DFT results

According to r²SCAN, Ca2Au2Ga3Al (space group Cm, #8) (+2.4% uniaxial strain along [100]) has a lattice constant a of 10.58 angstrom, a b-axis lattice constant of 4.441 angstrom, a c-axis lattice parameter of 6.783 angstrom, a calculated density of 7.405 g/cm^3, a nearest-neighbor distance averaged over all atoms of 2.736 angstrom and a shortest Al nearest-neighbour distance of 2.626 angstrom.

At the WC level, MnAlPb (space group P4/nmm, #129) shows a magnetic moment of 0.73 μB per atom.

At the PBEsol level, Cs2Ca2H2Cl3F (space group Cmcm, #63) shows a bulk modulus B_0 of 29 GPa.

At the optB88-vdW level, NiCo3Ge3Si (space group R3, #146) (-2.4% biaxial strain in the (10-10) plane) shows a theoretical band-gap energy of 0.00 eV.

At the SOGGA level, CrZrN2 (space group C2/m, #12) (spins parallel) shows a density of electronic states g(E) within roughly 0.4 eV on either side of the Fermi level of 0.322 states/eV per atom, a spin polarisation in the vicinity of the Fermi level of -25.76 % and a largest local magnetic moment (spin contribution) of 2.211 μ_B.

According to BEEF-vdW, Cu4SnGeTe6 (space group Cm, #8) (-0.5% uniaxial strain along [010]) has a density of electronic states g(E) within roughly 0.4 eV on either side of the Fermi level of 0.226 states/eV per atom.

According to LDA, VWAl (space group P3m1, #156) has a density of electronic states g(E) within roughly 0.2 eV on either side of the Fermi level of 0.479 states/eV per atom and a mean Fermi velocity ⟨v_F⟩ of 3.789 10⁵ m/s.

At the vdW-DF2 level, LaIrPdSb2 (space group P4/nmm, #129) (on the lattice of LaCoPdSb2) shows a theoretical band-gap energy of 0.00 eV.

At the optPBE-vdW level, anti-NiAs-type NbN shows a density of electronic states g(E) within roughly 0.2 eV on either side of the Fermi level of 0.208 states/eV per atom and a mean Fermi velocity ⟨v_F⟩ of 4.301 10⁵ m/s.

According to PBEsol, K2TlPO4 (space group Imm2, #44) (+0.75% biaxial strain in the (001) plane) (remark: doubtful) has a direction-averaged hole mass m_h (harmonic mean) of 1.344 mₑ.

According to MACE-MPA-0 (machine-learned potential), Ca3MgO (space group Pm-3m, #221) has a VRH shear modulus G of 17.69 GPa, a Young's modulus E in the Hill approximation of 46.10 GPa, a C11 of 46.19 GPa, a C12 of 35.26 GPa, a C44 of 36.73 GPa and an isotropic Poisson ratio (VRH) of 0.302.

At the PBEsol level, Cu2GaAlS4 (space group I-4, #82) (-3% uniaxial strain along [110]) shows a volume of 18.0 Å3/atom.

At the TASK level, SnGeS3 (space group P-31m, #162) shows a reflectance (589 nm) of 24.20 %, a n(589 nm) of 2.887, an optical extinction coefficient at a wavelength of 589 nm of 0.357, a n(193 nm) of 2.529 and an optical extinction coefficient at a wavelength of 193 nm of 2.063.

According to r²SCAN, Mn5Co6Ge (space group Immm, #71) has a lowest ω_opt(Γ) (< 0 if imaginary) of 143.4 cm^-1.

According to PBEsol, CuFeBi (space group P4/nmm, #129) (remark: without LO-TO splitting) has an ω_max(Γ) of 228 cm^-1.

According to r2SCAN+SOC, Sc2Ag2Cu2MgIn (space group P-4m2) (on the lattice of Sc2Ag2Cu2InGa) has a density of electronic states g(E) within roughly 0.2 eV on either side of the Fermi level of 0.492 states/eV per atom.